When Ge1 Nb1 Ti2 [P4/mmm] is calculated with r2SCAN meta-GGA, the first-neighbor distance r(Ti–Ge) is 2.77 Å and the first-neighbor distance r(Ti–Nb) is 2.77 Å.